DFT results

[HISS] gallium nitride GaN, point defect N_Ga, net spin 1 μB at charge -1 and 2 μB at charge -2 (remark: the spin is unsure; from an extrapolated curve; such barriers missed their lab check, and real ones can be far lower): Eb,p (classical, CC diagram, q = -2 before capture) = 1.25 eV
[HSE06] 4H-SiC, point defect Ag_Si, on the hexagonal site of Si, net spin 3 μB at charge 0 and 2 μB at charge -1 (remark: the spin is unsure; from an extrapolated curve; such barriers missed their lab check, and real ones can be far lower): classical activation energy for electron capture at charge 0, from the CC diagram = 1.73 eV
[DD-r2SCAN] β-Si3N4, Ge_Si-Va_N associate, on the N site with 3 Si neighbours at a mean 1.74 Å, net spin 0 μB at charge -1 and 1 μB at charge -2, in a metastable form at charge -1 (remark: from an extrapolated curve; such barriers missed their lab check, and real ones can be far lower): classical activation energy for electron capture at charge -1, from the CC diagram = 0.14 eV
[HSE06] C in Fd-3m, vacancy of C, net spin 0 μB at charge +2 and 1 μB at charge +1 (remark: such barriers missed their lab check, and real ones can be far lower): Eb,p (classical, CC diagram, q = +1 before capture) = 0.04 eV, hole capture barrier from Marcus theory (initial charge state +1) = 0.04 eV